DFT results

the Fe$_{2}$Co$_{2}$Ge(0001) surface (R$\bar{3}$m, rhombohedral) (12.4 Å thick layer) was studied in hybrid DFT (HSE06), where its net moment equals 1.90 μB per atom.
Within DFT-PBEsol, Zr$_{4}$TeSe$_{3}$ (Pmm2, orthorhombic) is found to have an energy of formation of -1.27 eV per atom.
Within SevenNet-l3i5 (machine-learned potential), Mg substituting for Mn in PtMn (P4/mmm) (1 in 16) is found to have a substitution energy of -0.35 eV.
Within r2SCAN+rVV10, LaNiAu$_{2}$ (Cmcm, orthorhombic) is found to have a density of states within about 0.2 eV of the Fermi level of 0.497 states/eV per atom.
Within r2SCAN+D3(BJ)+SOC, Cl$_{\mathrm{S}}$ (site 1 of 2) in Cu$_{2}$CdGeS$_{3}$Te (Cm, monoclinic) (substituted fraction x = 1/12) (remark: doubtful: it includes the strain energy of another functional's geometry) is found to have a substitution energy of 0.36 eV.
Within DFT-PBEsol, the (100) surface of Hf2Nb2CN2 (Imm2) (8.8 Å film) is found to have a surface energy of 1.86 J/m².
Within SevenNet-l3i5 (machine-learned potential), a neutral S-on-Se antisite in Cu2CdSnS3Se (Cm) (32-atom cell, from the pure elements) is found to have a defect formation energy of -0.07 eV.
Within hybrid DFT (HSE06), the PtNi$_{2}$(010) surface (C2/m, monoclinic) (5.5 Å thick layer) (remark: doubtful: it includes the strain energy of another functional's geometry) is found to have a surface energy of 1.72 J/m².